{"formula": "Au(SeH)Se", "sg": "C2/m", "xc": "r2SCAN+rVV10", "N(EF) including spin-orbit coupling [per eV per atom]": 0.03}
{"formula": "MgHfZn4", "sg": "No. 191", "xc": "r2SCAN", "N(EF) including spin-orbit coupling [per eV per atom]": 0.27, "E_coh with spin-orbit coupling [eV atom⁻¹]": 2.51}
{"formula": "Ni9SnSb2", "sg": "No. 123", "xc": "r2SCAN", "N(EF) including spin-orbit coupling [per eV per atom]": 0.65}
{"formula": "TaPt3Cu", "sg": "No. 15", "xc": "r2SCAN", "N(EF) including spin-orbit coupling [per eV per atom]": 0.47, "E_coh with spin-orbit coupling [eV atom⁻¹]": 5.91}
{"formula": "U3NpOs2", "sg": "No. 8", "xc": "r2SCAN", "N(EF) including spin-orbit coupling [per eV per atom]": 1.35}
{"formula": "YMg5Au6", "sg": "No. 10", "xc": "r2SCAN", "N(EF) including spin-orbit coupling [per eV per atom]": 0.34}
{"formula": "Y6Rh5Au", "sg": "Cmmm", "xc": "r2SCAN", "N(EF) including spin-orbit coupling [per eV per atom]": 0.53}
{"formula": "YTi2Ir3", "sg": "No. 123", "xc": "r2SCAN", "N(EF) including spin-orbit coupling [per eV per atom]": 0.24, "E_coh with spin-orbit coupling [eV atom⁻¹]": 6.35}
{"formula": "Tl2CeOs3O12", "sg": "No. 166", "xc": "r2SCAN", "N(EF) including spin-orbit coupling [per eV per atom]": 0.39}
{"formula": "Hf2CSe MAX phase", "xc": "r2SCAN", "N(EF) including spin-orbit coupling [per eV per atom]": 0.15}
{"formula": "TaMo10", "sg": "No. 12", "xc": "r2SCAN", "N(EF) including spin-orbit coupling [per eV per atom]": 0.47}
{"formula": "Mg5HfRh6", "sg": "No. 65", "xc": "r2SCAN", "N(EF) including spin-orbit coupling [per eV per atom]": 0.38, "E_coh with spin-orbit coupling [eV atom⁻¹]": 4.50}
{"formula": "Ca2Pd4Ge3Bi", "sg": "No. 115", "xc": "r2SCAN", "N(EF) including spin-orbit coupling [per eV per atom]": 0.41}
{"formula": "Ca2InBi5", "sg": "No. 139", "xc": "r2SCAN+rVV10", "N(EF) including spin-orbit coupling [per eV per atom]": 0.57}
{"formula": "Ta3W2Mo4", "sg": "No. 164", "xc": "r2SCAN", "N(EF) including spin-orbit coupling [per eV per atom]": 0.41}
{"formula": "Sc3Au2Zn", "sg": "No. 123", "xc": "r2SCAN", "N(EF) including spin-orbit coupling [per eV per atom]": 0.63}